Compound & Space group & System & Method & Volume [Å³/atom] \\
\hline
HfNiGe & Pnma & - & r2SCAN & 15 \\
RuRhInSn & F-43m & - & PET-OMat-S (machine-learned potential) & 17 \\
Y$_{2}$ScRh$_{3}$Ni$_{3}$In$_{3}$ & Imm2 & -0.5% equibiaxial strain in (010) & r2SCAN & 17 \\
Sr6AuN & C2/m & - & PET-MAD-S 1.6 (machine-learned potential) & 39 \\